Computed values

## V (space group Im-3m), coherent twin boundary on (112), after sliding sideways from the ideal structure, under 2% tensile biaxial strain in the plane
LDA on r2SCAN geometries results
remark: not checked against measurements
fault energy per unit area: 232 mJ/m²

## hexagonal zinc monoxide (ZnO) (space group P6₃mc), I1 stacking fault on (0001), n = 10×10²⁰ cm⁻³
r2SCAN results
remark: not checked against measurements
fault energy per unit area: 29.8 mJ/m²

## hexagonal zirconium (Zr) (space group P6₃/mmc), I1 stacking fault on (0001), εxx = εyy = +2%, with x and y in the plane
RPBE on r2SCAN geometries results
remark: not checked against measurements
fault energy per unit area: 152 mJ/m²

## cubic zinc monoselenide (ZnSe) (space group F4̄3m), (111) CTB, rotational twin, free-electron concentration 2×10²⁰ cm⁻³
HSE06 on r2SCAN geometries results
remark: not checked against measurements; the cell has little or no gap
fault energy per unit area: 7.0 mJ/m²

## cubic gallium monoarsenide (GaAs) (space group F4̄3m), (110) APB, translated parallel to the fault from the ideal position, 2×10²⁰ conduction electrons per cm³
r2SCAN results
remark: not checked against measurements
fault energy per unit area: 479 mJ/m²

## intrinsic stacking fault lying in the (111) plane of random substitutional fcc Ir₀.₇₅Pt₀.₂₅, unsegregated
RPBE on r2SCAN geometries results
remark: the same calculation in r2SCAN missed its lab check
stacking fault energy: 328 mJ/m²

## hexagonal rhenium (Re) (space group P6₃/mmc), deformation-type intrinsic stacking fault (I2) on (0001), εxx = εyy = +2%, with x and y in the plane
r2SCAN results
remark: not checked against measurements
fault energy per unit area: 195 mJ/m²

## I2 stacking fault on (0001) in a random wurtzite Ga0.833In0.167N alloy, unsegregated
PBEsol on r2SCAN geometries results
remark: the same calculation in r2SCAN missed its lab check
stacking fault energy: 51.1 mJ/m²

## hexagonal germanium (Ge) (space group P6₃/mmc), prism-plane stacking fault with (112̄0) fault plane, displacement vector 1/2[11̄01]
PBEsol on r2SCAN geometries results
remark: not checked against measurements
fault energy per unit area: 440 mJ/m²

## cubic gallium monophosphide (GaP) (space group F4̄3m), (111) intrinsic stacking fault, p = 10×10²⁰ cm⁻³
r2SCAN results
remark: not checked against measurements
fault energy per unit area: 43.8 mJ/m²

## cubic trinickel silicide (Ni₃Si) (space group Pm3̄m), (111) CTB
LDA on r2SCAN geometries results
remark: not checked against measurements
fault energy per unit area: 247 mJ/m²

## cubic indium monoarsenide (InAs) (space group F4̄3m), (111) CTB, rotational twin, εxx = εyy = +2% (x, y in the twin plane)
LDA on r2SCAN geometries results
remark: not checked against measurements
fault energy per unit area: 21.4 mJ/m²

## hexagonal zinc monosulfide (ZnS) (space group P6₃mc), prism-plane stacking fault with (112̄0) fault plane, displacement vector 1/2[11̄01]
r2SCAN results
remark: not checked against measurements
fault energy per unit area: 392 mJ/m²

## cubic palladium (Pd) (space group Fm3̄m), (111) intrinsic stacking fault, ε⊥ = −3% (tension positive), energies as enthalpies at the resulting constant normal stress
LDA on r2SCAN geometries results
remark: not checked against measurements
fault energy per unit area: 220 mJ/m²

## tetragonal AuCu (space group P4/mmm), (111) APB, displacement vector 1/2[101̄]
PBEsol on r2SCAN geometries results
remark: the same calculation in r2SCAN missed its lab check
fault energy per unit area: 61.5 mJ/m²

## cubic indium monophosphide (InP) (space group F4̄3m), (110) APB, with an in-plane translation away from the ideal structure
HSE06 on r2SCAN geometries results
remark: not checked against measurements
fault energy per unit area: 469 mJ/m²

## hexagonal elemental cadmium (Cd) (space group P6₃/mmc), (0001) extrinsic stacking fault
r2SCAN results
remark: not checked against measurements
fault energy per unit area: 92.3 mJ/m²
unrelaxed fault energy: 91.8 mJ/m²

## cubic aluminium antimonide (AlSb) (space group F4̄3m), (110) APB, slid off the ideal structure parallel to the fault plane, biaxially compressed by 2% in that plane
r2SCAN results
remark: not checked against measurements
fault energy per unit area: 475 mJ/m²

## cubic aluminium nitride (AlN) (space group F4̄3m), (111) extrinsic stacking fault
PBEsol on r2SCAN geometries results
remark: not checked against measurements
fault energy per unit area: -154 mJ/m²

## hexagonal osmium (Os) (space group P6₃/mmc), deformation-type intrinsic stacking fault (I2) on (0001)
r2SCAN results
remark: not checked against measurements
fault energy per unit area: 810 mJ/m²
unrelaxed fault energy: 940 mJ/m²

## Ir (space group Fm-3m), coherent twin boundary on (111), under 2% compressive biaxial strain in the plane
LDA on r2SCAN geometries results
remark: not checked against measurements
fault energy per unit area: 195 mJ/m²

## hexagonal carborundum (SiC) (space group P6₃mc), cubic stacking inclusion, four layers thick, on (0001), two-interface total
r2SCAN results
remark: not checked against measurements
fault energy per unit area: -69.9 mJ/m²
unrelaxed fault energy: -66.2 mJ/m²

## cubic aluminium (Al) (space group Fm3̄m), (111) CTB
LDA on r2SCAN geometries results
remark: not checked against measurements
fault energy per unit area: 57.2 mJ/m²

## InN (space group P63mc), inversion domain boundary of Holt's type on (10-10), after sliding sideways from the ideal structure
LDA on r2SCAN geometries results
remark: not checked against measurements
fault energy per unit area: 1998 mJ/m²